{"compound": "protolysis reaction Ga(CH3)3(g) + CH3CH(CH3)OH(g) → Ga(CH3CH(CH3)O)(CH3)2(g) + CH4(g)", "method": "transition-state theory with Eckart tunneling on PW6B95-D3(BJ)//ωB97X-D3(BJ)", "remark": "the same calculation in ωB97M-V missed its lab check on rates", "log10 of the high-pressure-limit rate constant (cm³ molecule⁻¹ s⁻¹) at 100 °C": -19.7, "log10 of the high-pressure-limit rate constant (cm³ molecule⁻¹ s⁻¹) at 200 °C": -18.8, "log10 of the high-pressure-limit rate constant (cm³ molecule⁻¹ s⁻¹) at 300 °C": -18.2, "log10 of the high-pressure-limit rate constant (cm³ molecule⁻¹ s⁻¹) at 400 °C": -17.7}
{"compound": "gas-phase oxidative addition Ru(Me-amd)2(CO) + SiH2Cl2 → Ru(Me-amd)2(SiH2Cl)Cl(CO)", "system": "Me-amd: N,N'-dimethylacetamidinate", "method": "transition-state theory with Eckart tunneling on ωB97M-V//ωB97X-D3(BJ)", "remark": "this method missed its lab check on rates; overstated, as the saddle lies below the reactants; may be far slower at low pressure; the pair may be trapped as a complex", "log10 of the high-pressure-limit rate constant (cm³ molecule⁻¹ s⁻¹) at 100 °C": -15.9, "log10 of the high-pressure-limit rate constant (cm³ molecule⁻¹ s⁻¹) at 200 °C": -16.0, "log10 of the high-pressure-limit rate constant (cm³ molecule⁻¹ s⁻¹) at 300 °C": -16.0, "log10 of the high-pressure-limit rate constant (cm³ molecule⁻¹ s⁻¹) at 400 °C": -16.0}
{"compound": "gas-phase formation of SnH4 and CH4 from SnH3(CH3) and H2 by protonolysis", "method": "transition-state theory with Eckart tunneling on PBE0-D3(BJ)//ωB97X-D3(BJ)", "remark": "the same calculation in ωB97M-V missed its lab check on rates", "log10 of the high-pressure-limit rate constant (cm³ molecule⁻¹ s⁻¹) at 100 °C": -47.1, "log10 of the high-pressure-limit rate constant (cm³ molecule⁻¹ s⁻¹) at 200 °C": -40.8, "log10 of the high-pressure-limit rate constant (cm³ molecule⁻¹ s⁻¹) at 300 °C": -36.0, "log10 of the high-pressure-limit rate constant (cm³ molecule⁻¹ s⁻¹) at 400 °C": -32.4}
{"compound": "the gas-phase protolysis InH2(CH3) + H2 → InH3 + CH4", "method": "transition-state theory with Eckart tunneling on r2SCAN-D4//ωB97X-D3(BJ)", "remark": "the same calculation in ωB97M-V missed its lab check on rates", "log10 of the high-pressure-limit rate constant (cm³ molecule⁻¹ s⁻¹) at 100 °C": -29.0, "log10 of the high-pressure-limit rate constant (cm³ molecule⁻¹ s⁻¹) at 200 °C": -25.7, "log10 of the high-pressure-limit rate constant (cm³ molecule⁻¹ s⁻¹) at 300 °C": -23.4, "log10 of the high-pressure-limit rate constant (cm³ molecule⁻¹ s⁻¹) at 400 °C": -21.8}
{"compound": "gas-phase ligand exchange NiH(tmeda)Cl + BH3 → NiH2(tmeda) + BH2Cl", "system": "tmeda: tetramethylethylenediamine", "method": "transition-state theory with Eckart tunneling on PBE0-D3(BJ)//ωB97X-D3(BJ)", "remark": "not checked against measurements; in ωB97M-V at 300 °C it's limited by the products' separation, so only an upper bound; a ground state's spin is unsure; needs a change of spin, so may be far slower; overstated, as the saddle lies below the reactants; the pair may be trapped as a complex", "log10 of the high-pressure-limit rate constant (cm³ molecule⁻¹ s⁻¹) for the triplet pathway at 100 °C": -16.7, "log10 of the high-pressure-limit rate constant (cm³ molecule⁻¹ s⁻¹) for the triplet pathway at 200 °C": -15.2, "log10 of the high-pressure-limit rate constant (cm³ molecule⁻¹ s⁻¹) for the triplet pathway at 300 °C": -14.1, "log10 of the high-pressure-limit rate constant (cm³ molecule⁻¹ s⁻¹) for the triplet pathway at 400 °C": -13.4}
{"compound": "reaction of Ni(tmeda)Cl2 with F in the gas phase to form Ni(CH3N(CH2)CH2CH2N(CH3)CH3)Cl2 + HF", "system": "tmeda: tetramethylethylenediamine", "method": "transition-state theory with Eckart tunneling on PW6B95-D3(BJ)//ωB97X-D3(BJ)", "remark": "not checked against measurements; in ωB97M-V at 300 °C it's limited by collisions, so only an upper bound; spin-contaminated; part of the path wasn't followed, so the barrier may be higher; overstated, as the saddle lies below the reactants", "log10 of the high-pressure-limit rate constant (cm³ molecule⁻¹ s⁻¹) at 100 °C": -9.3, "log10 of the high-pressure-limit rate constant (cm³ molecule⁻¹ s⁻¹) at 200 °C": -9.2, "log10 of the high-pressure-limit rate constant (cm³ molecule⁻¹ s⁻¹) at 300 °C": -9.2, "log10 of the high-pressure-limit rate constant (cm³ molecule⁻¹ s⁻¹) at 400 °C": -9.2}
{"compound": "the gas-phase oxidative addition Rh(hfac)(CO) + N2H4 → Rh(hfac)(NH2)2(CO)", "system": "hfac: hexafluoroacetylacetonate", "method": "transition-state theory with Eckart tunneling on PW6B95-D3(BJ)//ωB97X-D3(BJ)", "remark": "the same calculation in ωB97M-V missed its lab check on rates; spin-contaminated; may be far slower at low pressure; the pair may be trapped as a complex", "log10 of the high-pressure-limit rate constant (cm³ molecule⁻¹ s⁻¹) at 100 °C": -18.5, "log10 of the high-pressure-limit rate constant (cm³ molecule⁻¹ s⁻¹) at 200 °C": -17.7, "log10 of the high-pressure-limit rate constant (cm³ molecule⁻¹ s⁻¹) at 300 °C": -17.1, "log10 of the high-pressure-limit rate constant (cm³ molecule⁻¹ s⁻¹) at 400 °C": -16.7}
{"compound": "the gas-phase oxidative addition RhH(PF3)3 + SiH2Cl2 → RhH(SiH2Cl)Cl(PF3)3", "method": "transition-state theory with Eckart tunneling on r2SCAN-D4//ωB97X-D3(BJ)", "remark": "the same calculation in ωB97M-V missed its lab check on rates; may be far slower at low pressure", "log10 of the high-pressure-limit rate constant (cm³ molecule⁻¹ s⁻¹) at 100 °C": -19.0, "log10 of the high-pressure-limit rate constant (cm³ molecule⁻¹ s⁻¹) at 200 °C": -18.4, "log10 of the high-pressure-limit rate constant (cm³ molecule⁻¹ s⁻¹) at 300 °C": -18.0, "log10 of the high-pressure-limit rate constant (cm³ molecule⁻¹ s⁻¹) at 400 °C": -17.7}
{"compound": "the gas-phase oxidative addition IrH(CO)3 + SiH2Cl2 → IrH(SiH2Cl)Cl(CO)3", "method": "transition-state theory with Eckart tunneling on PBE0-D3(BJ)//ωB97X-D3(BJ)", "remark": "the same calculation in ωB97M-V missed its lab check on rates; may be far slower at low pressure", "log10 of the high-pressure-limit rate constant (cm³ molecule⁻¹ s⁻¹) at 100 °C": -22.7, "log10 of the high-pressure-limit rate constant (cm³ molecule⁻¹ s⁻¹) at 200 °C": -21.2, "log10 of the high-pressure-limit rate constant (cm³ molecule⁻¹ s⁻¹) at 300 °C": -20.2, "log10 of the high-pressure-limit rate constant (cm³ molecule⁻¹ s⁻¹) at 400 °C": -19.5}
{"compound": "the gas-phase protolysis SnClI + HI → SnI2 + HCl", "method": "transition-state theory with Eckart tunneling on CCSD(T)//ωB97X-D3(BJ)", "remark": "the same calculation in ωB97M-V missed its lab check on rates; overstated, as the saddle lies below the reactants; its basis overbinds saddles with such heavy atoms, so the barrier is probably too low", "log10 of the high-pressure-limit rate constant (cm³ molecule⁻¹ s⁻¹) at 100 °C": -12.5, "log10 of the high-pressure-limit rate constant (cm³ molecule⁻¹ s⁻¹) at 200 °C": -12.7, "log10 of the high-pressure-limit rate constant (cm³ molecule⁻¹ s⁻¹) at 300 °C": -12.8, "log10 of the high-pressure-limit rate constant (cm³ molecule⁻¹ s⁻¹) at 400 °C": -12.8}
{"compound": "gas-phase formation of SiH2F2 and HI from SiH2FI and HF by protonolysis", "method": "transition-state theory with Eckart tunneling on ωB97M-V//ωB97X-D3(BJ)", "remark": "this method missed its lab check on rates", "log10 of the high-pressure-limit rate constant (cm³ molecule⁻¹ s⁻¹) at 100 °C": -24.7, "log10 of the high-pressure-limit rate constant (cm³ molecule⁻¹ s⁻¹) at 200 °C": -22.2, "log10 of the high-pressure-limit rate constant (cm³ molecule⁻¹ s⁻¹) at 300 °C": -20.6, "log10 of the high-pressure-limit rate constant (cm³ molecule⁻¹ s⁻¹) at 400 °C": -19.4}
{"compound": "gas-phase ligand exchange Ni(acac)2 + SiH3N(CH3)2 → Ni(N(CH3)2)(acac) + SiH3OC(CH3)(CHC(CH3)(O))", "system": "acac: acetylacetonate", "method": "transition-state theory with Eckart tunneling on PW6B95-D3(BJ)//ωB97X-D3(BJ)", "remark": "not checked against measurements; a ground state's spin is unsure; a far lower saddle may exist", "log10 of the high-pressure-limit rate constant (cm³ molecule⁻¹ s⁻¹) at 100 °C": -25.1, "log10 of the high-pressure-limit rate constant (cm³ molecule⁻¹ s⁻¹) at 200 °C": -22.8, "log10 of the high-pressure-limit rate constant (cm³ molecule⁻¹ s⁻¹) at 300 °C": -21.8, "log10 of the high-pressure-limit rate constant (cm³ molecule⁻¹ s⁻¹) at 400 °C": -21.1}
{"compound": "the gas-phase protolysis RuOF4 + CH3CH(CH3)OH → RuO(CH3CH(CH3)O)F3 + HF", "method": "transition-state theory with Eckart tunneling on CCSD(T)//ωB97X-D3(BJ)", "remark": "the same calculation in ωB97M-V missed its lab check on rates; overstated, as the saddle lies below the reactants; its basis overbinds saddles with such heavy atoms, so the barrier is probably too low", "log10 of the high-pressure-limit rate constant (cm³ molecule⁻¹ s⁻¹) at 100 °C": -11.9, "log10 of the high-pressure-limit rate constant (cm³ molecule⁻¹ s⁻¹) at 200 °C": -12.6, "log10 of the high-pressure-limit rate constant (cm³ molecule⁻¹ s⁻¹) at 300 °C": -13.0, "log10 of the high-pressure-limit rate constant (cm³ molecule⁻¹ s⁻¹) at 400 °C": -13.3}
{"compound": "gas-phase CpH-elimination reaction Rh(cod)Cp + PH3 → Rh(PH2)(cod) + CpH", "system": "cod: 1,5-cyclooctadiene", "method": "transition-state theory with Eckart tunneling on ωB97M-V//ωB97X-D3(BJ)", "remark": "this method missed its lab check on rates", "log10 of the high-pressure-limit rate constant (cm³ molecule⁻¹ s⁻¹) at 100 °C": -32.4, "log10 of the high-pressure-limit rate constant (cm³ molecule⁻¹ s⁻¹) at 200 °C": -28.5, "log10 of the high-pressure-limit rate constant (cm³ molecule⁻¹ s⁻¹) at 300 °C": -25.9, "log10 of the high-pressure-limit rate constant (cm³ molecule⁻¹ s⁻¹) at 400 °C": -24.1}
{"compound": "gas-phase reaction Hf(CH3O)(MeCp)2(CH3) + cyclo[OSiH2OSiH2OSiH2] → Hf(OSiH2OSiH2OSiH2(cyclo[C(CH3)CHCHCHCH]))(CH3O)(MeCp)(CH3)", "system": "second reactant: a molecular model of a siloxane ring of three Si; surface modeled: silica", "method": "transition-state theory with Eckart tunneling on PW6B95-D3(BJ)//ωB97X-D3(BJ)", "remark": "not checked against measurements; a far lower saddle may exist", "log10 of the high-pressure-limit rate constant (cm³ molecule⁻¹ s⁻¹) at 100 °C": -38.5, "log10 of the high-pressure-limit rate constant (cm³ molecule⁻¹ s⁻¹) at 200 °C": -33.8, "log10 of the high-pressure-limit rate constant (cm³ molecule⁻¹ s⁻¹) at 300 °C": -30.7, "log10 of the high-pressure-limit rate constant (cm³ molecule⁻¹ s⁻¹) at 400 °C": -28.4}
{"compound": "the gas-phase protolysis TaBr4I + HI → TaBr3I2 + HBr", "method": "transition-state theory with Eckart tunneling on r2SCAN-D4//ωB97X-D3(BJ)", "remark": "the same calculation in ωB97M-V missed its lab check on rates", "log10 of the high-pressure-limit rate constant (cm³ molecule⁻¹ s⁻¹) at 100 °C": -16.3, "log10 of the high-pressure-limit rate constant (cm³ molecule⁻¹ s⁻¹) at 200 °C": -15.8, "log10 of the high-pressure-limit rate constant (cm³ molecule⁻¹ s⁻¹) at 300 °C": -15.5, "log10 of the high-pressure-limit rate constant (cm³ molecule⁻¹ s⁻¹) at 400 °C": -15.2}
{"compound": "gas-phase abstraction Rh(EtCp)(cod) + CH3 → Rh(cyclo[CH2CH2CHCHCH2CHCHCH])(EtCp) + CH4", "system": "cod: 1,5-cyclooctadiene", "method": "transition-state theory with Eckart tunneling on r2SCAN-D4//ωB97X-D3(BJ)", "remark": "not checked against measurements", "log10 of the high-pressure-limit rate constant (cm³ molecule⁻¹ s⁻¹) at 100 °C": -15.1, "log10 of the high-pressure-limit rate constant (cm³ molecule⁻¹ s⁻¹) at 200 °C": -14.8, "log10 of the high-pressure-limit rate constant (cm³ molecule⁻¹ s⁻¹) at 300 °C": -14.5, "log10 of the high-pressure-limit rate constant (cm³ molecule⁻¹ s⁻¹) at 400 °C": -14.3}
{"compound": "gas-phase ligand exchange between HfH(CH3O)3 and AlH3 to form HfH2(CH3O)2 and AlH2(CH3O)", "method": "transition-state theory with Eckart tunneling on PW6B95-D3(BJ)//ωB97X-D3(BJ)", "remark": "not checked against measurements; in ωB97M-V at 300 °C it's limited by the products' separation, so only an upper bound; overstated, as the saddle lies below the reactants; the pair may be trapped as a complex", "log10 of the high-pressure-limit rate constant (cm³ molecule⁻¹ s⁻¹) at 100 °C": -14.4, "log10 of the high-pressure-limit rate constant (cm³ molecule⁻¹ s⁻¹) at 200 °C": -12.8, "log10 of the high-pressure-limit rate constant (cm³ molecule⁻¹ s⁻¹) at 300 °C": -11.7, "log10 of the high-pressure-limit rate constant (cm³ molecule⁻¹ s⁻¹) at 400 °C": -11.0}
{"compound": "gas-phase formation of AlI3 and HF from AlFI2 and HI by protonolysis", "method": "transition-state theory with Eckart tunneling on CCSD(T)//ωB97X-D3(BJ)", "remark": "the same calculation in ωB97M-V missed its lab check on rates; its basis overbinds saddles with such heavy atoms, so the barrier is probably too low", "log10 of the high-pressure-limit rate constant (cm³ molecule⁻¹ s⁻¹) at 100 °C": -15.5, "log10 of the high-pressure-limit rate constant (cm³ molecule⁻¹ s⁻¹) at 200 °C": -15.1, "log10 of the high-pressure-limit rate constant (cm³ molecule⁻¹ s⁻¹) at 300 °C": -14.8, "log10 of the high-pressure-limit rate constant (cm³ molecule⁻¹ s⁻¹) at 400 °C": -14.6}
{"compound": "gas-phase ligand exchange Pt(CH3)2(1,5-cyclooctadiene) + SiH2Cl2 → PtH(CH3)(1,5-cyclooctadiene) + SiHCl2CH3", "system": "cod: 1,5-cyclooctadiene", "method": "transition-state theory with Eckart tunneling on PBE0-D3(BJ)//ωB97X-D3(BJ)", "remark": "not checked against measurements; part of the path wasn't followed, so the barrier may be higher", "log10 of the high-pressure-limit rate constant (cm³ molecule⁻¹ s⁻¹) at 100 °C": -22.1, "log10 of the high-pressure-limit rate constant (cm³ molecule⁻¹ s⁻¹) at 200 °C": -20.9, "log10 of the high-pressure-limit rate constant (cm³ molecule⁻¹ s⁻¹) at 300 °C": -20.0, "log10 of the high-pressure-limit rate constant (cm³ molecule⁻¹ s⁻¹) at 400 °C": -19.4}
{"compound": "gas-phase oxidative addition Mo(EtCp)2 + Si2H6 → Mo(EtCp)2(SiH3)2", "method": "transition-state theory with Eckart tunneling on PW6B95-D3(BJ)//ωB97X-D3(BJ)", "remark": "the same calculation in ωB97M-V missed its lab check on rates; needs a change of spin, so may be far slower; may be far slower at low pressure; a path in another spin may be far faster", "log10 of the high-pressure-limit rate constant (cm³ molecule⁻¹ s⁻¹) for the triplet pathway at 100 °C": -18.8, "log10 of the high-pressure-limit rate constant (cm³ molecule⁻¹ s⁻¹) for the triplet pathway at 200 °C": -18.1, "log10 of the high-pressure-limit rate constant (cm³ molecule⁻¹ s⁻¹) for the triplet pathway at 300 °C": -17.5, "log10 of the high-pressure-limit rate constant (cm³ molecule⁻¹ s⁻¹) for the triplet pathway at 400 °C": -17.1}
{"compound": "the gas-phase protolysis Rh(EtCp)(chd) + HBr → Rh(chd)Br + EtCpH", "system": "EtCpH: 1-ethylcyclopentadiene, chd: 1,3-cyclohexadiene", "method": "transition-state theory with Eckart tunneling on PW6B95-D3(BJ)//ωB97X-D3(BJ)", "remark": "the same calculation in ωB97M-V missed its lab check on rates", "log10 of the high-pressure-limit rate constant (cm³ molecule⁻¹ s⁻¹) at 100 °C": -22.1, "log10 of the high-pressure-limit rate constant (cm³ molecule⁻¹ s⁻¹) at 200 °C": -20.3, "log10 of the high-pressure-limit rate constant (cm³ molecule⁻¹ s⁻¹) at 300 °C": -19.2, "log10 of the high-pressure-limit rate constant (cm³ molecule⁻¹ s⁻¹) at 400 °C": -18.4}
{"compound": "gas-phase formation of Ta(CH3O)4Cl and CH3OH from Ta(CH3O)5 and HCl by protonolysis", "method": "transition-state theory with Eckart tunneling on PBE0-D3(BJ)//ωB97X-D3(BJ)", "remark": "the same calculation in ωB97M-V missed its lab check on rates; overstated, as the saddle lies below the reactants", "log10 of the high-pressure-limit rate constant (cm³ molecule⁻¹ s⁻¹) at 100 °C": -9.7, "log10 of the high-pressure-limit rate constant (cm³ molecule⁻¹ s⁻¹) at 200 °C": -10.3, "log10 of the high-pressure-limit rate constant (cm³ molecule⁻¹ s⁻¹) at 300 °C": -10.9, "log10 of the high-pressure-limit rate constant (cm³ molecule⁻¹ s⁻¹) at 400 °C": -11.3}
{"compound": "gas-phase ligand exchange Ru(EtCp)(dmpd) + AlCl3 → Ru(dmpd)Cl + Al(EtCp)Cl2", "system": "dmpd: 2,4-dimethylpentadienyl", "method": "transition-state theory with Eckart tunneling on PW6B95-D3(BJ)//ωB97X-D3(BJ)", "remark": "not checked against measurements; in ωB97M-V at 300 °C it's limited by the products' separation, so only an upper bound; a lower saddle may exist; the pair may be trapped as a complex", "log10 of the high-pressure-limit rate constant (cm³ molecule⁻¹ s⁻¹) at 100 °C": -33.5, "log10 of the high-pressure-limit rate constant (cm³ molecule⁻¹ s⁻¹) at 200 °C": -28.0, "log10 of the high-pressure-limit rate constant (cm³ molecule⁻¹ s⁻¹) at 300 °C": -24.5, "log10 of the high-pressure-limit rate constant (cm³ molecule⁻¹ s⁻¹) at 400 °C": -22.0}